{"formula": "isolated slab with 2 metal-atom layers built from bulk P21/c Hf0.5Zr0.5O2 in the (001) orientation", "case": "Hf and Zr on alternating planes, each surface covered with 2 H2O per 27 Å² cell", "xc": "r2SCAN+rVV10", "remark": "this method missed its lab check", "surface energy (mean of both faces, relative to the crystal and free H2O at 0 K) [J m⁻²]": -0.04, "integral adsorption energy per H2O, starting from the uncovered film (negative for exothermic uptake) [eV]": -1.795}
{"formula": "vacuum-separated HfO2 (010) slab containing 6 cation planes and constructed from the non-centrosymmetric orthorhombic structure (space group Pca2_1)", "case": "polar direction c, strained +1.5% along both in-plane directions, no surface passivation", "xc": "LDA on r2SCAN+rVV10 geometries", "remark": "not checked against measurements; it may have no barrier to the lower form; only metastable", "surface energy (mean of both faces, relative to the equally strained crystal) [J m⁻²]": 2.03, "E − E_bulk(monoclinic P21/c, unstrained) [meV per cation]": 661.7, "vacuum-level difference ΔE_vac between the two sides (absolute value) [eV]": 0.00}